DFT results

When MgMnSb (Pnma) is calculated with r2SCAN meta-GGA, the average Bader volume per Mg atom is 7.2 Å³, the average Bader volume per Mn atom is 17.0 Å³ and the average Bader volume per Sb atom is 38.8 Å³.